Calculated properties

[r²SCAN+rVV10] orthorhombic antipolar HfO₂ (space group No. 61, Pbca) containing calcium on 3.12% and molybdenum on 3.12% of its cation sites, fully relaxed, single Hf₃₀CaMoO₆₄ SQS: average Bader charge of Ca = 1.58 e, average Bader charge of Hf = 2.73 e, average Bader charge of Mo = 2.85 e, average Bader charge of O = -1.35 e
[r²SCAN+rVV10] HfO₂, antipolar o-phase (Pbca), Ca on 3.12% of cation sites, 1.56% of O sites vacant for charge compensation and another 3.12% of O sites vacant without compensation, fully relaxed, single Hf₃₁CaO₆₁ SQS: average Bader charge of Ca = 1.57 e, average Bader charge of Hf = 2.64 e, average Bader charge of O = -1.37 e
[r²SCAN+rVV10] antipolar Pbca phase of Hf₀.₅Zr₀.₅O₂ with Ca substituted on 6.25% of the cation sites and 3.12% of the O sites vacant for charge compensation, coherent with the (111) plane of the polar phase at +2% biaxial strain, in its own most stable orientation, one SQS supercell (Hf₁₅Zr₁₅Ca₂O₆₂): average Bader charge of Ca = 1.60 e, average Bader charge of Hf = 2.72 e, average Bader charge of Zr = 2.68 e, average Bader charge of O = -1.36 e